Computed values

r2SCAN gives HfCuZn11 [C2/m] an average Hf Bader charge of 1.49 e, an average Cu Bader charge of -0.33 e and an average Zn Bader charge of -0.11 e. r2SCAN+rVV10 predicts that HgZnSe2 [R3m, rhombohedral] has an average Hg Bader charge of 0.42 e, an average Zn Bader charge of 0.84 e and an average Se Bader charge of -0.63 e. r2SCAN+U gives LiIn2NpCl6 [C2/m, monoclinic] an average Li Bader charge of 0.92 e, an average In Bader charge of 0.82 e, an average Np Bader charge of 2.10 e and an average Cl Bader charge of -0.78 e. r2SCAN predicts that K3BiF6 [P2_1/c, monoclinic] has an average K Bader charge of 0.90 e, an average Bi Bader charge of 2.21 e and an average F Bader charge of -0.82 e. r2SCAN gives SrMgZn [P2_1/c, monoclinic] an average Sr Bader charge of 1.25 e, an average Mg Bader charge of 0.65 e and an average Zn Bader charge of -1.90 e. r2SCAN+rVV10 gives AgCdGaTe3 [Cm, monoclinic] an average Ag Bader charge of 0.14 e, an average Cd Bader charge of 0.59 e, an average Ga Bader charge of 0.72 e and an average Te Bader charge of -0.48 e. r2SCAN+U gives LaBi3Cr4O12 [Pm, monoclinic] an average La Bader charge of 2.15 e, an average Bi Bader charge of 1.97 e, an average Cr Bader charge of 1.86 e and an average O Bader charge of -1.29 e. r2SCAN gives Pd3Au [Pmmn, orthorhombic] an average Pd Bader charge of 0.06 e and an average Au Bader charge of -0.17 e.